Calculated properties

[HSE06 on r2SCAN geometries] InGaZnO4 (amorphous, low density, 4.75 g/cm³), O atom (bonded to 2 In and 2 Zn; 2.65 Å from the defect) at an O vacancy holding two H (charge +2; as one H on metal and a hydroxyl; the missing O was bonded to 2 In, 1 Ga and 1 Zn; nearest metals Zn at 2.0 Å, Ga at 2.1 Å, In at 2.6 Å, In at 2.7 Å and Ga at 3.3 Å) (remark: such values missed their lab check; a learned potential made the glass): ¹⁷O quadrupole coupling constant (C_Q) = -2.97 MHz